Calculated properties

amorphous InGaZnO4 of low density (5.24 g/cm³), Zn atom (bonded to 4 O; 3.61 Å from the defect) at an O vacancy (charge 0; the missing O was bonded to 2 Ga and 1 Zn; nearest metals Ga at 1.7 Å, Ga at 1.8 Å, Zn at 1.9 Å, Zn at 2.9 Å and Zn at 3.6 Å); HSE06 on r2SCAN geometries (remark: such values missed their lab check; a learned potential made the glass; the sign means little, as η is near 1); ⁶⁷Zn C_Q: 14.5 MHz